Simulation summary

Ba1 Co2 Gd1 O5(100) slab in P4/mmm, No. 123, outermost layer Co$_2$O$_3$, subsurface BaGdO$_2$ and, on the other side, outermost layer BaGdO$_2$, subsurface Co$_2$O$_3$; r²SCAN; average surface energy of the two slab faces 1.15 J/m²; average of the principal surface stresses (mean of both faces, tension positive) 2.2 N/m
C1 La6 Mg23(110) slab in Fm$\bar{3}$m, No. 225, outermost layer La$_2$Mg$_{11}$C, subsurface 2 Mg; r²SCAN; workfunction 3.38 eV